Computed values

Crystal & Case & Theory & Calculated smallest valence-to-conduction band gap at the same k-point [eV] \\
\hline
R-phase BiFeO3 & under biaxial strain of -1% in the (10-10) plane & r2SCAN+rVV10 & 1.875 \\